Formula; Symmetry; Case; Functional; Remark; Result
surface reaction SiH2Br2(ads) → SiH2Br(ads) + Br(ads) on ScSi(010) with mixed Sc/Si termination (c < a < b); -; -; harmonic transition-state theory on RPBE//rev-vdW-DF2; "a bond is so stretched that an adsorbate may be little more than its pieces; it probably has a faster way to split; no saddle was found on the path"; log10(k_rev/s⁻¹) at 300 °C, per site at unit coverages 6.5
α-cristobalite SiO2(101) surface with 4.9 single silanol groups per nm²; -; "C atom (in a molecule with no bond to the surface; bonded to 3 H and C; one of 4 alike) of intact adsorbed Ni(acac)2, coverage 0.61 per nm²"; r²SCAN ΔSCF on r²SCAN+rVV10 geometries; not checked against measurements; "core-level C 1s binding-energy shift (relative to C bonded to 3 H and C in gaseous Ni(acac)2) 0.24 eV; initial-state part of the C 1s shift (relative to C bonded to 3 H and C in gaseous Ni(acac)2) 0.81 eV; final-state (screening) part of the C 1s shift (relative to C bonded to 3 H and C in gaseous Ni(acac)2) -0.57 eV"
monoclinic HfO2; -; S substitutional on O next to a Nb substitutional on Hf (SO–NbHf), charge -1, spin 1, on the O site with 3 Hf at a mean 2.08 Å, about C1 symmetry, nucleus: Nb with 6 O at 2.16 to 2.25 Å and 1 S at 2.34 Å, part of the defect and with the most spin; DD-PBE0 on HSE06 geometries; -; net spin within the atom's Voronoi cell 1.431 electrons
N-doped Pca2₁ ZrO2 with N substituting on 3.12% of the anion sublattice and compensating O vacancies on 1.56% of O sites; -; (111) film at +2% biaxial strain, Zr32O61N2 cell, uniform polarization reversal with oxygen crossing the cation planes, through Pbcm; DFT-LDA; not checked against measurements; "polarization switching barrier 161.9 meV per formula unit; end-point energy difference of the switching path (final minus initial) at fixed dopant arrangement 16.7 meV per formula unit; half the switched polarization along c 69.3 μC cm⁻²"
TiSi2 (titanium silicide); Fddd, no. 70; unsupported (111) film with a thickness of 0.87 nm, made, with a the shortest axis and c the longest, 14 atomic layers, both faces Si-terminated and cut 0.28 Å above the next Si layer, with 4.4 Cl atoms/nm² adsorbed in an ordered layer on the top face; r2SCAN meta-GGA; -; "optimized spacing between layers 1 and 2, counted from the top surface 0.404 Å; optimized spacing between layers 2 and 3, counted from the top surface 0.665 Å; optimized spacing between layers 3 and 4, counted from the top surface 0.412 Å"
dimerized Ge(100)-(2×1) slab with one Ge–SH and one Ge–H bond per dimer (all Ge–SH on the same side of the row); -; "band of the S-H stretch of weakly hydrogen-bonded SH bonded to Ge (the lower in wavenumber of 2 such; one mode per cell) at the reacting site after the step S-H* + Hf(NMe2)4 → S-Hf(NMe2)3* + HNMe2, 1.3 nm² cell"; DFT (PBEsol); "not checked against measurements; the product may have lower forms; rough, from few k-points"; in-plane infrared intensity Ix + Iy per cell 1300 km/mol
zinc-blende GaAs; F-43m; Mo on Ga's site, net spin 2 μB at charge +1 and 1 μB at charge 0; r2SCAN meta-GGA; "the spin is unsure; such energies were too low in their lab check"; "vertical emission energy for radiative electron capture at charge state +1 0.20 eV; vertical photoionisation energy for electron release from charge state 0 0.34 eV; vertical emission energy for radiative capture of a hole by the defect in charge state 0 0.62 eV; vertical optical transition energy for hole ionization at q = +1 0.75 eV"
monoclinic ZrO2; P2_1/c, no. 14; Y substitutional on Zr next to an Y substitutional on Zr (YZr–YZr), charge -1, spin 1/2, about C1 symmetry, nucleus: Zr with 7 O at 2.06 to 2.24 Å, 2.12 Å from the atom with the most spin; HSE06 hybrid DFT; this charge is never the stable one; "quadrupolar coupling constant of ⁹¹Zr -13.7 MHz; quadrupolar asymmetry parameter ηQ 0.80; net spin within the atom's Voronoi cell -0.017 electrons; s contribution to the site's PAW-sphere spin magnetisation -0.003 electrons; l = 1 component of the spin population in the atom's PAW sphere -0.001 electrons; d-projected spin magnetization within the atom's PAW sphere -0.014 electrons"
amorphous phase of In-Ga-Zn-O with 1:1:2 cation stoichiometry; -; "Zn atom (bonded to 3 O; to 4 O without the defect; 1.72 Å from the defect) (the lower in coupling of 2 such) at an O vacancy (charge 0; the missing O was bonded to 1 Ga and 3 Zn; nearest metals Ga at 1.4 Å, Zn at 1.7 Å, Zn at 1.7 Å, Zn at 2.3 Å and Zn at 3.3 Å)"; r2SCAN meta-GGA; "such values missed their lab check; a learned potential made the glass"; "nuclear quadrupole coupling constant C_Q of ⁶⁷Zn 10.0 MHz; ηQ 0.84"
polar orthorhombic (Pca21) Hf0.5Zr0.5O2 with Se on 6.25% of the anion sites; -; stress-free, one quasi-random Hf16Zr16O60Se4 cell, single domain, axis 1 the long one and 3 along the polarization as counted from fluorite; r²SCAN+rVV10; not checked against measurements; "stiffness matrix element C44 41 GPa; stiffness matrix element C55 82 GPa; stiffness matrix element C66 106 GPa"
InGaZnO4 with an amorphous structure; -; hydroxyl's O at interstitial H (charge +1); r²SCAN with a full core hole; "such values missed their lab check; a learned potential made the glass; some sites aren't minima in HSE06; some sites include a lasting rearrangement of the glass"; "O K-edge onset for O bonded to 2 In (σ = 0.25 Mb, 1 eV broadening, calibrated to expt. ZnO peak, avg. of 4 sites) 533.07 eV; average O K-edge XAS onset for the 7 atoms with 2 In and 1 Ga nearest neighbors (σ_abs = 0.25 Mb, 1 eV broadening, calibrated against the measured peak of ZnO) 533.56 eV; average O K-edge XAS onset for the 9 atoms with 1 In and 1 Ga nearest neighbors (σ_abs = 0.25 Mb, 1 eV broadening, calibrated against the measured peak of ZnO) 533.36 eV"
rutile (TiO2); -; Pd substitutional on Ti (PdTi), net spin 0 μB at charge 0 and 1 μB at charge -1; r2SCAN meta-GGA; "depends on the cell's size; such values missed their lab check"; "reorganization energy in charge state 0, from the optimized geometry of charge state -1 0.77 eV; Huang–Rhys S of the final charge state 0 after a vertical transition at the geometry of charge state -1 16; effective vibrational energy ħΩ of the charge 0 state along the 0/-1 configuration coordinate 40 meV; reorganization energy in charge state -1, from the optimized geometry of charge state 0 0.69 eV; Huang–Rhys S of the final charge state -1 after a vertical transition at the geometry of charge state 0 14; effective vibrational energy ħΩ of the charge -1 state along the 0/-1 configuration coordinate 37 meV"
ordered In0.25Al0.75As; P-43m, no. 215; Mg interstitial defect (Mg_i), an ordered alloy; HSE06 hybrid DFT; the guest may have taken a host atom's site; Mg–As nearest-neighbour bond length for charge 0 2.44 Å
rutile SnO2; P42/mnm; In on Sn's site next to Sb on Sn's site, charge +1, spin 1/2, about Cs symmetry, nucleus: Sn with 6 O at 2.04 to 2.12 Å, 4.88 Å from the atom with the most spin, mean of 2 alike; PBEsol on HSE06 geometries; -; net spin within the atom's Voronoi cell -0.001 electrons
La_Al defect near the interface between amorphous Al2O3 and the amorphous InGaZnO4 beneath it; -; 1.1 Å into the amorphous Al2O3 from interface 1; HISS; "one site in one model; shallow levels aren't counted; includes a wider rearrangement of the stack"; equilibrium charge state over the entire bandgap of amorphous InGaZnO4 0.00 e
amorphous phase of In-Ga-Zn-O with 1:4:1 cation stoichiometry; -; "In atom (bonded to 6 O; 3.97 Å from the defect) at an O vacancy (charge 0; the missing O was bonded to 3 Ga; nearest metals Ga at 1.2 Å, Ga at 1.7 Å, Ga at 3.0 Å, Zn at 3.1 Å and Ga at 3.5 Å)"; LAK on r²SCAN geometries; "such values missed their lab check, which had only other elements; a learned potential made the glass"; ¹¹⁵In quadrupolar coupling constant C_Q -162 MHz